InGaZnO4 (R3m) with Te on 11.1% of the In sites (1.4×10²¹ cm⁻³) (crystal with Ga and Zn in separate layers, periodic array of neutral dopants, at the undoped r2SCAN lattice, a competing form, site symmetry m) was studied in r²SCAN (remark: not checked against measurements), where its energy relative to the preferred form with site symmetry m equals 0.02 eV, its average Te nearest-neighbor distance equals 2.183 Å, its shortest distance from Te to an atom in its first coordination shell equals 2.061 Å, its longest bond length around Te equals 2.322 Å and its displacement of the Te atom from its ideal lattice site equals 0.12 Å.

a regular Ge-Ge bond with added O near the interface of nitrided GeO2 on Ge(001) (1.1 Å into the Ge from interface 2) was studied in HSE06 (remark: one site in one model; shallow levels aren't counted; the defect moves or rebonds away from this site), where its defect charge stable across the Ge bandgap equals 0.00 e.

Within DD-PBE0 on HSE06 geometries, the Al_Hf–Hᵢ center in HZO (space group Pc, monoclinic) (polar orthorhombic phase, Hf and Zr in alternate (001) planes, charge +1, spin 1/2, about C1 symmetry, nucleus: Zr with 7 O at 2.04 to 2.29 Å, 2.28 Å from the atom with the most spin) (remark: a lower, rearranged state exists; the isotropic part is numerically unsure by about 3 MHz; the isotropic part lacks core polarization) is found to have a ⁹¹Zr Fermi contact term A_iso of 8.43 MHz.

Within optB88-vdW//rev-vdW-DF2, dissociation of adsorbed H₂ into 2 adsorbed H on Ru(101̄5) precovered with 1.8 2,4-dimethylpentadienyl per nm² (1.69 nm² cell, dmpd: 2,4-dimethylpentadienyl) (remark: not checked against measurements; an adsorbed state may be short-lived; it may split as it lands) is found to have a ΔE_rxn (species adsorbed separately) of -0.86 eV.

Within rev-vdW-DF2, Si/Ti-terminated Ti₅Si₃(0001) with one Ti atom 0.2 Å below the surface replaced by Rh (remark: this method missed its lab check on pure metals) is found to have a substitution energy of Rh for Ti relative to bulk Rh and bulk Ti of -0.59 eV and an E_seg (vs. equivalent site 5.1 Å deep, negative when this site is preferred) of -0.98 eV.

interstitial H near the interface of Al2O3 on As-terminated GaAs(001) (7.3 Å into the GaAs from interface 2, the lower As-terminated (001) face of GaAs against Al2O3, bonded to 1 As + 1 Ga at charge +1, bonded to 1 Ga at charge -1) was studied in HISS (remark: one site in one model; a metastable level in HSE06; its depth differs with its charge; the same calculation in HSE06 missed its lab check), where its ε(0/-1) − E_VBM, GaAs equals 0.81 eV.

Within a mean-field microkinetic model on r²SCAN+rVV10//rev-vdW-DF2 (worse than guessing on published processes), Ir(111) surface under thermal ALD of Ir with IrH(CO)₄, O₃ and H₂ supplied in turn (doses: 10 Pa for 2 s then 100 Pa for 10 s then 100 Pa for 10 s, with 5 s purges) (remark: this model missed its lab check; the model has no sink for the precursor's carbon, so any that stays limits growth; no sign that the precursor is stable; saturation is unsure, as dense layers rebuild the surface) is found to have an upper temperature limit of the ALD window (scanned from 50 to 400 °C) of 75 °C.

Within r²SCAN+rVV10, atomic Ru on a single PtSe₂ sheet (1T polytype, isolated adatom) (remark: this method missed its lab check on metal adatoms) is found to have an atomic adsorption energy with respect to the isolated atom (negative means binding) of -3.028 eV.

Within PBEsol ΔSCF on r²SCAN+rVV10 geometries, an N atom (bonded to 2 C and Al) of intact adsorbed Al(NMe2)3 on clean CoSi₂(111) with the surface stacking sequence Si/Co/Si (coverage 0.91 per nm²) (remark: its lab check passed, but had no case like this; the hole is probably overscreened in this small cell) is found to have a N 1s binding energy (referenced to the Fermi level, calibrated to one measured line) of 397.84 eV.

rhodium interstitial in amorphous Ta₂O₅ (charge +2, mean over cells) was studied in DD-PBE0 on r²SCAN geometries (remark: not checked against measurements; a learned potential made the glass), where its energy barrier to migrate 10 Å from the most stable site equals 1.82 eV.

An O atom (bonded to 2 In and 2 Ga at 1.94 to 2.36 Å) in non-crystalline In-Ga oxide of metal composition In:Ga = 1:2 (defect-free, quenched sample 7) was studied in HSE06 on r²SCAN geometries (remark: such values missed their lab check; a learned potential made the glass; the sign means little, as η is near 1), where its ¹⁷O quadrupolar coupling constant C_Q equals -2.34 MHz.

the C interstitial at the coincidence-lattice interface between Al₃Sc(111) and N-terminated TiN(111) (one solute atom per 0.87 nm², matched at 1:4 surface cells, rotated by 0°, TiN strained by -3.4% and -3.4%) was studied in PBEsol (remark: the same calculation in r2SCAN missed its lab check; an idealized interface, with no sites tried inside the TiN; the conductor would break within itself first), where its Rice-Wang change in work of separation per solute atom, solute on the TiN fracture surface (negative if embrittling) equals -1.69 eV.

Within r²SCAN on HSE06 geometries, Ag on C's site in C (space group Fd-3m) (charge +2, spin 1/2, about C3v symmetry, nucleus: C with 3 C at 1.49 Å and 1 Ag at 1.89 Å, with the most spin) (remark: in a test radical the isotropic part was over 25% off the all-electron value) is found to have a ¹³C isotropic hyperfine parameter a_iso of 106 MHz and a ¹³C anisotropic hyperfine parameter b (A∥ = a + 2b) of 61.1 MHz.

the third transition state in the aqueous cleavage of the Hf-O bond of Hf(OH)3-OY(OH)2(H2O) (a cluster model of doped or mixed HfO2) by HF2⁻ (3 further explicit waters, etchant at 1 mol/L, a path on which the metal first binds the new group; at this point: Hf-O breaks) was studied in ωB97M-V/SMD//B3LYP-D4, where its bond order (Wiberg) of the Hf–O linkage to the departing fragment equals 0.12, its central Hf atomic charge (IAO) equals 1.76 e and its charge of the departing O atom in the intrinsic atomic orbital basis equals -0.85 e.

Within r²SCAN, Zn migration by the vacancy mechanism in AuAl2 (space group Fm-3m) (on Al's site, paired with a vacancy of Al) (remark: not checked against measurements; activation energies built on it missed their lab check) is found to have a 3D migration barrier of 1.11 eV and a highest transition-state energy among the impurity hops, referenced to the ground-state impurity–vacancy complex of 0.82 eV.

Within HSE06 on r²SCAN+rVV10 geometries, an antiparallel bilayer of GaSe-type AlS on GaS in AbbA CbbC stacking (sites lettered from the bottom, anions in capitals, strained to a common lattice) (remark: not checked against measurements) is found to have a calculated bandgap of 2.58 eV.

Within TASK, the oxygen interstitial (O_i) in the vicinity of the SiO₂–4H-SiC(112̄0) interface (1.4 Å into the 4H-SiC from interface 1, bonded to 2 Si at charge +2, bonded to 3 Si at charge -2) (remark: one site in one model; includes a wider rearrangement of the stack; its rebonding leaves an atom further out short of a bond; the defect moves or rebonds away from this site; the same calculation in HSE06 missed its lab check) is found to have a disproportionation energy U_eff for 2 D^q → D^(q+1) + D^(q−1), q = +1 of 0.99 eV and a disproportionation energy U_eff for 2 D^q → D^(q+1) + D^(q−1), q = 0 of 2.93 eV.

a HfSe₂-supported SnSSe layer (Se-Sn-S upward) in AbC CaB registry (sites lettered from the bottom, anions in capitals, strained to a common lattice) was studied in optB86b-vdW (remark: not checked against measurements), where its dipole potential step (upper vacuum relative to lower vacuum) equals -248.8 mV.

Within optB88-vdW//rev-vdW-DF2, the reaction Zr(CH3)2(Cp)* → Zr(CH3)(Cp)* + CH3* on Al-terminated D023-ZrAl3(110) (remark: this method puts whole depositions too far uphill) is found to have a ΔE_rxn (species adsorbed separately) of -0.40 eV.

Within r²SCAN+rVV10, (Al, Mo) co-doped rutile TiO₂ with 2 Al and 1 Mo on Ti sites in 8 formula units (lowest arrangement found, stress-free, space group Imm2, the ideal rutile cell's axes a ≤ b) (remark: not checked against measurements; another form of the cell is lower in this method; functionals give different space groups; the cell is polar, so this may be a frozen ferroelectric's response; undoped rutile TiO2 comes out much too soft; includes local shifts around the defects) is found to have a polarization P from ionic displacements and formal charges of 10.5 μC cm⁻².

Within HSE06 on r²SCAN geometries, an In atom (bonded to 6 O; 3.95 Å from the defect) at interstitial H (charge +1; as a hydroxyl; nearest metals Zn at 2.4 Å, In at 2.5 Å, Zn at 2.7 Å, In at 2.8 Å and Ga at 2.8 Å) in In-Ga-Zn oxide (amorphous, 3:1:2 metal atomic ratio) (remark: such values missed their lab check, which had only other elements; a learned potential made the glass) is found to have a nuclear quadrupole interaction constant C_Q(¹¹⁵In) of -301 MHz.

Within r²SCAN, a Ga atom (bonded to 5 O; 3.57 Å from the defect) at an O vacancy holding one H (charge +1; as H on metal; the missing O was bonded to 3 Ga; nearest metals Ga at 1.8 Å, Ga at 1.8 Å, Ga at 2.0 Å, Zn at 2.9 Å and Ga at 3.0 Å) in non-crystalline Ga-Zn oxide of metal composition Ga:Zn = 5:1 (remark: such values missed their lab check; a learned potential made the glass) is found to have a ⁷¹Ga NMR quadrupolar coupling parameter C_Q of 20.3 MHz and a quadrupolar asymmetry parameter η_Q of 0.67.

The V_Zn–Hᵢ center in cubic zinc telluride (space group F4̄3m, cubic) (charge -1, C3v symmetry, local vibrational mode: the highest of 2, mainly a stretch of Te-H) was studied in r²SCAN, where its fraction of the mode's kinetic energy localized on the defect's H atom equals 0.99 and its displacement angle θ relative to ⟨111⟩ (defect H) equals 0 deg.

a single Al adatom at a close-packed step of W(110) was studied in PBEsol (remark: the same calculation in r2SCAN+rVV10 missed its lab check on barriers), where its E_d on the upper terrace (hop mechanism) equals 0.578 eV, its edge-diffusion activation barrier at the lower step edge (hop mechanism) equals 0.514 eV, its descent saddle-point energy for the hop mechanism, relative to the upper-edge adsorption site equals 0.938 eV and its additional step-edge barrier for hopping down, taken as descent saddle energy minus terrace saddle energy equals 0.517 eV.

Pd_Ga in β-gallium oxide (on the Ga site with 6 O neighbours at a mean 2.00 Å, net spin 0 μB at charge +1 and 1 μB at charge 0) was studied in HISS (remark: such barriers missed their lab check, and real ones can be far lower), where its Marcus barrier for electron capture in charge state +1 equals 0.29 eV.

Ni at the coincidence interface of Mo(110) with Ru(0001) (one solute atom per 1.05 nm², matched at 15:16 surface cells, rotated by 24.7°, Ru strained by 3% and 0.9%) was studied in RPBE (remark: the same calculation in r2SCAN missed its lab check; an idealized interface, with no sites tried inside the Ru), where its change in ideal work of separation per segregant atom, Rice-Wang thermodynamic model, segregant on the Ru fracture surface (negative if embrittling) equals 0.45 eV.

Vanadium at an interstitial site in cubic hafnium nitride (space group Fm3̄m, cubic) was studied in optB86b-vdW on r²SCAN geometries (remark: not checked against measurements), where its V defect formation energy (reference: elemental bulk V) equals 8.38 eV.

the aqueous cleavage of the Si-O bond of Si(OH)2-O in the ring Si(OH)2O(SiH2O)2 (a cluster model of strained SiO2) by HF with HCl (3 further explicit waters, etchant at 1 mol/L, its parts already together, associative path) was studied in ωB97M-V/SMD//B3LYP-D4 (remark: this method missed its lab check), where its relative Gibbs energy of the pre-reactive complex (25 °C, separated reactants as zero) equals 19.2 kJ mol⁻¹, its ΔG at 25 °C from the separated reactants to the first transition state (Si–F bond formation with hydrogen transfer) equals 58.9 kJ mol⁻¹, its ΔG(INT1, adduct) at 25 °C relative to separated reactants equals 31.7 kJ mol⁻¹, its relative Gibbs energy of the adduct INT2 (25 °C, separated reactants as zero) equals 46.1 kJ mol⁻¹ and its relative Gibbs energy of the post-reaction complex (25 °C, separated reactants as zero) equals -11.8 kJ mol⁻¹.

An O atom (of a hydroxyl; neighbours Zn at 2.01 Å (which has 4 O), Ga at 2.15 Å (5 O), In at 2.30 Å (5 O); H at 0.993 Å; 0.99 Å from the defect) at interstitial H (charge +1; as a hydroxyl; nearest metals Zn at 2.5 Å, Ga at 2.6 Å, Zn at 2.6 Å, In at 2.6 Å and In at 2.8 Å) in amorphous InGaZnO4 of low density (4.75 g/cm³) (1 eV broadening, energy scale calibrated to ZnO's measured peak) was studied in r²SCAN with a full core hole (remark: such values missed their lab check; a learned potential made the glass), where its photon energy at which the O K-edge absorption cross section first reaches 0.25 Mb equals 533.73 eV, its O K-edge XAS centroid (528–548 eV) equals 539.29 eV, its energy of the 1st of 2 peaks in the oxygen K-edge X-ray absorption spectrum equals 535.1 eV and its absorption peak position E_peak at the O K edge (peak 2 of 2) equals 537.9 eV.

Hf diffusion via vacancies in tetragonal niobium trialuminide (space group I4/mmm, tetragonal) (on Al's site, paired with a vacancy of Al, rich limits set by the pure elements or spontaneous vacancies, ignoring other compounds) was studied in r²SCAN (remark: this method missed its lab check; an upper bound; diffusion in real samples may be far faster), where its activation energy of diffusion with equilibrium vacancies, Nb-rich equals 2.97 eV and its activation energy of diffusion with equilibrium vacancies, Al-rich equals 3.61 eV.

The reaction Ga(OiPr)* + 2 F* → Ga vacancy + GaF2(OiPr)(g) at a top Ga atom (originally bonded to 5 F) on (011̄2) GaF₃ at the fivefold site (2.01 nm² cell) was studied in r²SCAN+rVV10 (remark: not checked against measurements), where its energy to desorb the etch product equals 5.18 eV.

Within rev-vdW-DF2, MoF₅ adsorbed on the silicon-terminated (112) face of tetragonal MoSi₂ already covered with 5.6 iodine atoms per square nanometer (1.24 nm² cell) (remark: this method missed its lab check on clean surfaces; the surface itself rearranges; the layer rearranges into a higher form than its reference, and a lower one may exist; the search may have missed a lower arrangement of the layer; it binds differently on the clean surface) is found to have a change in adsorbate binding energy from the clean surface (positive = weakened, negative = strengthened) of 1.77 eV.